crystal	space group	theory	result
olivine-type lithium zinc iodide	-	r²SCAN+rVV10	closest Zn–I contact distance 2.58 Å; closest Li–I contact distance 2.92 Å
Mg2PdAu	P4/mmm	DFT (r2SCAN)	closest Mg–Pd contact distance 2.75 Å; closest Mg–Au contact distance 2.82 Å
C22H22Ag2N8O6S2	P-1	r²SCAN+rVV10	closest N–H contact distance 1.02 Å; closest C–H contact distance 1.07 Å; closest C–N contact distance 1.33 Å; nearest-neighbour C–C distance 1.37 Å; closest O–S contact distance 1.46 Å; closest Ag–N contact distance 2.10 Å
orthorhombic Hf₃PdPt₂Zn₂Al	Amm2	DFT (r2SCAN)	closest Pd–Al contact distance 2.50 Å; closest Pd–Zn contact distance 2.59 Å; closest Pt–Al contact distance 2.65 Å; closest Hf–Pt contact distance 2.78 Å
Pb2B5O9I	Pnn2	DFT (r2SCAN)	closest B–O contact distance 1.36 Å; closest Pb–O contact distance 2.51 Å; closest Pb–I contact distance 3.16 Å
tetragonal Ti₄VPd₃	P4/mmm	DFT (r2SCAN)	closest Ti–V contact distance 2.65 Å; closest Ti–Pd contact distance 2.72 Å
BaSr8Ca4	I4/m	DFT (r2SCAN)	nearest-neighbour Ca–Ca distance 3.95 Å; closest Sr–Ca contact distance 4.03 Å; nearest-neighbour Sr–Sr distance 4.07 Å; closest Ba–Sr contact distance 4.15 Å
orthorhombic Ba₂GaTeSe₅	Cmc2₁	r²SCAN+rVV10	closest Ga–Se contact distance 2.38 Å; closest Te–Se contact distance 2.61 Å; closest Ba–Se contact distance 3.22 Å
orthorhombic KLiThSe₃	Cmcm	r²SCAN+rVV10	closest Li–Se contact distance 2.51 Å; closest Th–Se contact distance 2.91 Å; closest K–Se contact distance 3.32 Å
monoclinic Na₃Mg₂PaTe₆	C2/m	r²SCAN+rVV10	closest Mg–Te contact distance 2.99 Å; closest Pa–Te contact distance 3.01 Å; closest Na–Te contact distance 3.19 Å
orthorhombic RbK₂MgCl₅	Immm	r²SCAN+rVV10	closest Mg–Cl contact distance 2.42 Å; closest K–Cl contact distance 3.04 Å; closest Rb–Cl contact distance 3.55 Å
rhombohedral FrRb₂Ag₃As₂	R3̄m	r²SCAN+rVV10	closest Ag–As contact distance 2.54 Å; closest Rb–As contact distance 3.51 Å; closest Fr–Rb contact distance 3.94 Å
orthorhombic LiCe₂PuS₅	Cmc2₁	DFT (r2SCAN)	closest Li–S contact distance 2.34 Å; closest Pu–S contact distance 2.67 Å; closest Ce–S contact distance 2.89 Å
Cs4BrClF2	P2/m	r²SCAN+rVV10	closest Cs–F contact distance 3.01 Å; closest Cs–Cl contact distance 3.44 Å; closest Cs–Br contact distance 3.48 Å
orthorhombic Sc₂Ni₂Cu	Immm	DFT (r2SCAN)	nearest-neighbour Ni–Ni distance 2.34 Å; closest Ni–Cu contact distance 2.43 Å; closest Sc–Ni contact distance 2.60 Å
orthorhombic La₂ScNiIr₂Sn₃	Amm2	DFT (r2SCAN)	closest Ni–Sn contact distance 2.67 Å; closest Ir–Sn contact distance 2.73 Å; closest Sc–Ir contact distance 2.81 Å; closest La–Ni contact distance 3.12 Å
monoclinic Na₃MnNp₂Se₆	C2/m	r²SCAN+rVV10	closest Mn–Se contact distance 2.78 Å; closest Np–Se contact distance 2.87 Å; closest Na–Se contact distance 2.97 Å
tetragonal BaIn₂Te₄	I422	r²SCAN+rVV10	closest In–Te contact distance 2.82 Å; closest Ba–Te contact distance 3.62 Å
monoclinic BaMg₃Al	P2₁/m	DFT (r2SCAN)	closest Mg–Al contact distance 2.83 Å; closest Ba–Al contact distance 3.48 Å
tetragonal CaBiUO₂	I4mm	DFT (r2SCAN)	closest U–O contact distance 2.20 Å; closest Ca–O contact distance 2.35 Å; closest Ca–Bi contact distance 3.54 Å
Sr3Pt4Zn4	Immm	DFT (r2SCAN)	closest Pt–Zn contact distance 2.50 Å; closest Sr–Zn contact distance 3.28 Å; closest Sr–Pt contact distance 3.29 Å
orthorhombic VIr₆Al₅	Immm	DFT (r2SCAN)	closest Ir–Al contact distance 2.58 Å; closest V–Ir contact distance 2.62 Å
orthorhombic Hg₂V₂O₇	Pnma	DFT (r2SCAN)	closest V–O contact distance 1.63 Å; closest Hg–O contact distance 2.08 Å
monoclinic CsPb₂PuBr₈	P2/m	r²SCAN+rVV10	closest Pu–Br contact distance 2.86 Å; closest Pb–Br contact distance 2.97 Å; closest Cs–Br contact distance 3.45 Å